SnGe₆Pb (Pm), +2% isotropic strain within the (100) plane; PBE; theoretical bandgap energy: 0.0 eV
CrCoO3 (R3c); PBE (remark: not the ground state); theoretical bandgap energy: 0.3 eV
ordered Sc₀.₅Ga₀.₅N (R3̄m); GW (G0W0 from PBE); theoretical bandgap energy: 2.6 eV
Al₄GaInN₆ (P3m1), +1.6% isotropic strain within the (112̄0) plane; HSE06@PBE; theoretical bandgap energy: 2.4 eV